DFT results

crystal & space group & case & method & remark & E$_{surf}$ [J/m^2] \\
\hline
CaPd$_{2}$GeSi & I4mm, #107 & (100) slab, 6.3-Å-thick slab & PET-OMAD-S (machine-learned potential) & - & 1.11 \\
LaSbP$_{2}$ & Cm, #8 & (010) slab, 4.0-Å-thick slab & PBEsol+D3(BJ) & doubtful: it includes the strain energy of another functional's geometry & 1.00 \\
HfTiInN & P-3m1, #164 & (10-10) slab, 8.2-Å-thick slab & HSE06 & doubtful: it includes the strain energy of another functional's geometry & 2.29 \\
SrCa5S6 & C2/m & (010) surface, 6.0 Å film & r²SCAN & - & 1.13 \\
V$_{8}$Au & I4/mmm, #139 & (100) slab, 13.3-Å-thick slab & HISS & doubtful: it includes the strain energy of another functional's geometry & 2.92 \\
Au$_{4}$GeBi$_{2}$ & P2$_{1}$/m, #11 & (010) slab, 9.2-Å-thick slab & r²SCAN & doubtful: it includes the strain energy of another functional's geometry & 0.59 \\
Sc$_{2}$Ti$_{2}$Sn$_{2}$O & I4/mmm, #139 & (100) slab, 6.2-Å-thick slab & PBEsol & - & 1.54 \\
Ta$_{3}$Pd & Cmmm, #65 & (100) slab, 3.4-Å-thick slab & mBEEF & doubtful: it includes the strain energy of another functional's geometry & 2.57 \\
AgCu$_{2}$Al$_{2}$ & P4/mbm, #127 & (100) slab, 10.7-Å-thick slab & r²SCAN & - & 1.18 \\
YRuO$_{3}$ & Pnma, #62 & (001) slab, 10.2-Å-thick slab & r²SCAN & doubtful: a missing or small moment may come from starting with too little spin, or none & 1.73 \\
Au$_{2}$AgSn$_{4}$ & R-3m, #166 & (10-11) slab, 3.9-Å-thick slab & LDA & doubtful: it includes the strain energy of another functional's geometry & 0.64 \\
ordered PbS$_{0.75}$Se$_{0.25}$ & P2$_{1}$/m, #11 & (010) slab, 4.2-Å-thick slab & PBEsol & - & 0.26 \\
Ba$_{2}$LaAg$_{6}$ & P6/mmm, #191 & (10-10) slab, 21.6-Å-thick slab & PBEsol & - & 0.73 \\
ordered MoGe$_{0.5}$Si$_{1.5}$ & P4mm, #99 & (110) slab, 9.1-Å-thick slab & LDA (VWN) & doubtful: it includes the strain energy of another functional's geometry & 2.36 \\
TaAsO$_{5}$ & P4/n, #85 & (100) slab, 13.3-Å-thick slab & PBEsol & - & 1.10 \\
MgTi$_{3}$O$_{6}$ & R-3, #148 & (11-20) slab, 5.2-Å-thick slab & LDA & doubtful: it includes the strain energy of another functional's geometry & 1.52 \\
YAgAl$_{4}$Ge$_{2}$ & R-3m, #166 & (11-20) slab, 8.4-Å-thick slab & HSE06 & doubtful: it includes the strain energy of another functional's geometry & 1.06 \\
La$_{2}$IrPd & Fm-3m, #225 & (110) slab, 7.6-Å-thick slab & r²SCAN+SOC & doubtful: it includes the strain energy of another functional's geometry & 0.92 \\
Mg$_{3}$Pt$_{2}$PdGa$_{3}$ & P-62m, #189 & (10-10) slab, 6.0-Å-thick slab & HSE06 & doubtful: it includes the strain energy of another functional's geometry & 1.30 \\
Ti$_{5}$Co$_{7}$ & P-3m1, #164 & (10-10) slab, 12.4-Å-thick slab & PBEsol & - & 2.78 \\
pyrite-type palladium pernitride & - & (001) slab, 12.1-Å-thick slab & BLYP & doubtful: it includes the strain energy of another functional's geometry & -2.90 \\
TiMn$_{2}$Ga$_{3}$ & Cmmm, #65 & (100) slab, 3.8-Å-thick slab & MACE-MPA-0 (machine-learned potential) & - & 1.38 \\
W$_{3}$Mo$_{2}$Ni & Amm2, #38 & (110) slab, 7.8-Å-thick slab & PBEsol & - & 3.26 \\
AuIn & P6$_{3}$/mmc, #194 & (10-10) slab, 3.7-Å-thick slab & r²SCAN+SOC & doubtful: it includes the strain energy of another functional's geometry & 0.66 \\